r2SCAN run on AsCaPPd5Y (space group P4mm, No. 99) finished: calculated band-gap energy = 0.00 eV
PBEsol run on Ca2Ru3O8 (space group C2/m) finished: formation energy = -1.68 eV per atom
GLLB-SC run on SiTe (space group Cmc21, No. 36), -0.75% uniaxial deformation along [001] finished: electron effective mass m* = 0.24 m₀
PBEsol run on F8InLi2Ni (space group Cmmm, No. 65) (remark: doubtful) finished: harmonic mean of the directional hole effective masses = 4.802 m₀
PBEsol run on NiO4Sr2 (space group I4/mmm, No. 139), spin-polarized, FM finished: cell volume per atom = 12.5 Å³ per atom
HSE06 run on Li2HgGeS2Se2 (space group Fmm2), on the lattice of Li2HgSiS2Se2 finished: Debye characteristic temperature from elastic data = 230.6 K
r2SCAN run on Au3Ca2P (space group R-3m, No. 166) finished: electronic density of states near the Fermi level (within about 0.2 eV) = 0.409 states/eV per atom
PBEsol run on rock-salt CdO, -1.5% uniaxial deformation along [001] finished: electronic density of states near the Fermi level (within about 0.2 eV) = 0.195 states/eV per atom, avg. Fermi velocity vF = 2.274 10⁵ m/s, strain energy = 1.288 meV/atom, tension-positive uniaxial stress = -2.178 GPa